Calculations on ZrGeSiN4 (space group Cm) with r2SCAN (remark: doubtful) yield a reciprocal of the direction-averaged inverse hole effective mass of 0.614 mₑ.
Calculations on GeSc2TiO6 (space group R3) with LDA (remark: doubtful) yield a reciprocal of the direction-averaged inverse hole effective mass of 5.760 mₑ.
Calculations on KAuSeO6 (space group P312) (at 12 GPa) with PBE yield a reciprocal of the direction-averaged inverse hole effective mass of 2.641 mₑ.
With LDA, we obtain for ordered CuIn0.5Al0.5O2 (space group P-3m1) (remark: doubtful) a reciprocal of the direction-averaged inverse hole effective mass of 3.360 mₑ.
Calculations on ordered Mg0.5Zn0.5SnO3 (space group R3) (+3.6% biaxial (0001) strain at constant perpendicular cell length) with PBEsol yield a reciprocal of the direction-averaged inverse hole effective mass of 2.135 mₑ and an average of the two in-plane principal stresses (tension taken as positive) of 12.97 GPa.
Calculations on ordered SrZr0.5Ti0.5O3 (space group P4/mmm) (5 GPa) with PBE (remark: doubtful) yield a reciprocal of the direction-averaged inverse hole effective mass of 1.296 mₑ.
With vdW-DF, we obtain for CdZrCSe (space group P3m1) (remark: doubtful) a reciprocal of the direction-averaged inverse hole effective mass of 0.849 mₑ.
With r2SCAN, we obtain for ScAl3O6 (scandium aluminum oxide) (space group Cm) (biaxially strained by +2.4% in the (100) plane) a reciprocal of the direction-averaged inverse hole effective mass of 3.863 mₑ, an E_strain of 11.33 meV per atom and an average of the two in-plane principal stresses (tension taken as positive) of 7.392 GPa.
Calculations on wurtzite BP (biaxially strained by +0.5% in the (0001) plane) with PBE yield a reciprocal of the direction-averaged inverse hole effective mass of 0.362 mₑ, an E_strain of 0.617 meV per atom and an average of the two in-plane principal stresses (tension taken as positive) of 2.243 GPa.
Calculations on SnWO5 (tin tungsten oxide) (space group Cc) with PBEsol (remark: doubtful) yield a reciprocal of the direction-averaged inverse hole effective mass of 5.877 mₑ.
With r2SCAN, we obtain for ZnInAlO4 (zinc indium aluminum oxide) (space group Imma) (remark: doubtful) a reciprocal of the direction-averaged inverse hole effective mass of 1.368 mₑ.
Calculations on an isolated sheet of PbSeO3 with PBEsol yield a reciprocal of the direction-averaged inverse hole effective mass of 2.248 mₑ.
In the lab, Mg2Ge (Fm-3m) shows a hole mass of 0.31 m_e (CaF2 type, two degenerate upper valence bands, single value). Calculations on antifluorite Mg2Ge with PBE yield a reciprocal of the direction-averaged inverse hole effective mass of 0.098 mₑ.
With LDA, we obtain for ordered SnS0.5Te0.25Se0.25 (space group Pm) a reciprocal of the direction-averaged inverse hole effective mass of 0.705 mₑ.
Calculations on Si3CO8 (space group C2) with PBE yield a reciprocal of the direction-averaged inverse hole effective mass of 2.215 mₑ, a Hill shear modulus of 50.71 GPa, an E_Hill of 101.5 GPa, a Poisson's ratio νH in the Hill approximation of 0.001 and a vL (polycrystal) of 6.330 km/s.
With GLLB-SC, we obtain for Ga3AlP3As (space group Cm) (+3% biaxial strain in the (010) plane) a reciprocal of the direction-averaged inverse hole effective mass of 0.219 mₑ.
Calculations on InGaAl2O6 (space group R3) with LDA yield a reciprocal of the direction-averaged inverse hole effective mass of 1.800 mₑ.
Calculations on Al4Se3S (space group P3m1) (-3% biaxial strain in the (0001) plane) with LDA yield a reciprocal of the direction-averaged inverse hole effective mass of 0.443 mₑ.
Calculations on ordered ScIn0.5Al0.5O3 (space group R3) (lattice parameters set to Sc2GaAlO6 values) with PBE (remark: doubtful) yield a reciprocal of the direction-averaged inverse hole effective mass of 2.540 mₑ.
Calculations on Sb2Se3 (space group Pnma) with r2SCAN+D3(BJ) yield a reciprocal of the direction-averaged inverse hole effective mass of 0.419 mₑ.
Calculations on ordered SnS1.25Se0.75 (space group Cm) with PBEsol (remark: doubtful) yield a reciprocal of the direction-averaged inverse hole effective mass of 0.788 mₑ.
Calculations on MgZn2S3 (magnesium zinc sulfide) (space group P3m1) with rSCAN yield a reciprocal of the direction-averaged inverse hole effective mass of 0.488 mₑ.
Calculations on Ga5P4As (space group R3m) (+1.6% uniaxial strain along [1-100]) with r2SCAN yield a reciprocal of the direction-averaged inverse hole effective mass of 0.222 mₑ.
With GLLB-SC, we obtain for Cd2BeS2Se (space group P3m1) a reciprocal of the direction-averaged inverse hole effective mass of 0.472 mₑ.